Calculations on ReVS3Se (P3m1) with rVV10 (remark: without LO-TO splitting) yield a highest phonon wavenumber at q = 0 (without LO–TO splitting) of 404 1/cm.
Calculations on GePtO4 (Cmmm) with MACE-MPA-0 (machine-learned potential) (remark: without LO-TO splitting) yield a highest phonon wavenumber at q = 0 (without LO–TO splitting) of 682 1/cm.
With PET-MAD-S 1.6 (machine-learned potential), we obtain for Cd5HgS4Te2 (P1) (remark: without LO-TO splitting) a highest phonon wavenumber at q = 0 (without LO–TO splitting) of 278 1/cm.
Calculations on Sc2ZnIn (P4/mmm) (+6.75% shear strain between [100] and [001]) with r2SCAN (remark: without LO-TO splitting) yield a highest phonon wavenumber at q = 0 (without LO–TO splitting) of 231 1/cm.
With PBEsol, we obtain for tetragonal RhRuBa$_{2}$Ge$_{2}$ (P$\bar{4}$m2, tetragonal) (remark: without LO-TO splitting) a highest phonon wavenumber at q = 0 (without LO–TO splitting) of 256 1/cm.
Calculations on tetragonal Ti$_{2}$YGe$_{2}$ (I4/mmm, tetragonal) with r2SCAN (remark: without LO-TO splitting) yield a highest phonon wavenumber at q = 0 (without LO–TO splitting) of 301 1/cm.
With PBEsol, we obtain for tetragonal Al$_{4}$InSb$_{5}$ (I$\bar{4}$, tetragonal) (remark: without LO-TO splitting) a highest phonon wavenumber at q = 0 (without LO–TO splitting) of 308 1/cm.
With rev-vdW-DF2, we obtain for trigonal MgPb$_{2}$S$_{3}$ (P$\bar{3}$m1, trigonal) (remark: without LO-TO splitting) a highest phonon wavenumber at q = 0 (without LO–TO splitting) of 281 1/cm.
With PET-OMAD-S+D3(BJ) (machine-learned potential), we obtain for trigonal Sr$_{2}$SCl$_{2}$ (P$\bar{3}$m1, trigonal) (remark: without LO-TO splitting) a highest phonon wavenumber at q = 0 (without LO–TO splitting) of 226 1/cm.
With r2SCAN, we obtain for orthorhombic In$_{2}$NP (Pmm2, orthorhombic) (remark: without LO-TO splitting) a highest phonon wavenumber at q = 0 (without LO–TO splitting) of 536 1/cm.
With GAM, we obtain for tetragonal ScSF (P4/nmm, tetragonal) (remark: without LO-TO splitting) a highest phonon wavenumber at q = 0 (without LO–TO splitting) of 376 1/cm.
Calculations on tetragonal OCl$_{2}$ (I4$_{1}$/amd, tetragonal) with r2SCAN+D3(BJ) (remark: without LO-TO splitting) yield a highest phonon wavenumber at q = 0 (without LO–TO splitting) of 643 1/cm.
Calculations on cubic Zn$_{2}$PtZr (F$\bar{4}$3m, cubic) with PBEsol (remark: without LO-TO splitting) yield a highest phonon wavenumber at q = 0 (without LO–TO splitting) of 210 1/cm.
Calculations on tetragonal MnCs$_{2}$Cl$_{5}$Br (I4mm, tetragonal) with HSE06 (remark: without LO-TO splitting) yield a highest phonon wavenumber at q = 0 (without LO–TO splitting) of 347 1/cm.
Calculations on orthorhombic CdMg$_{2}$Se$_{2}$Te (Cmc2$_{1}$, orthorhombic) with r2SCAN (remark: without LO-TO splitting) yield a highest phonon wavenumber at q = 0 (without LO–TO splitting) of 290 1/cm.
Calculations on ZnHgSn2O6 (R3) (on the lattice of ZnHgPb2O6) with PBEsol (remark: without LO-TO splitting) yield a highest phonon wavenumber at q = 0 (without LO–TO splitting) of 562 1/cm.
Calculations on tetragonal Al$_{2}$Zr$_{2}$Sc$_{4}$ON (I4/mmm, tetragonal) (lattice fixed to that of Sc$_{4}$Zr$_{2}$In$_{2}$ON) with PET-OMat-S (machine-learned potential) (remark: without LO-TO splitting) yield a highest phonon wavenumber at q = 0 (without LO–TO splitting) of 496 1/cm.
Calculations on IrPtCuAl (Pmmm) with PBEsol (remark: without LO-TO splitting) yield a highest phonon wavenumber at q = 0 (without LO–TO splitting) of 301 1/cm.
Calculations on rhombohedral Mg$_{2}$SbN (R$\bar{3}$m, rhombohedral) (lattice fixed to that of Mg$_{2}$BiN) with PET-OMat-S (machine-learned potential) (remark: without LO-TO splitting) yield a highest phonon wavenumber at q = 0 (without LO–TO splitting) of 420 1/cm.
Calculations on tetragonal AlRhPt$_{2}$ (P4/mmm, tetragonal) with HISS (remark: without LO-TO splitting) yield a highest phonon wavenumber at q = 0 (without LO–TO splitting) of 257 1/cm.
With PBEsol, we obtain for monoclinic InTlK$_{2}$Br$_{4}$ (P2/m, monoclinic) (remark: without LO-TO splitting) a highest phonon wavenumber at q = 0 (without LO–TO splitting) of 126 1/cm.
With PET-OMat-S (machine-learned potential), we obtain for rhombohedral Mo$_{2}$Si$_{3}$C$_{5}$ (R3m, rhombohedral) ((0001) plane strained biaxially by +2%) (remark: without LO-TO splitting) a highest phonon wavenumber at q = 0 (without LO–TO splitting) of 805 1/cm.
With AM05, we obtain for Sc2RuNi (P4/mmm) (remark: without LO-TO splitting) a highest phonon wavenumber at q = 0 (without LO–TO splitting) of 322 1/cm.
With PET-MAD-S 1.6 (machine-learned potential), we obtain for tetragonal SnCa$_{4}$P (P4/mmm, tetragonal) (remark: without LO-TO splitting) a highest phonon wavenumber at q = 0 (without LO–TO splitting) of 215 1/cm.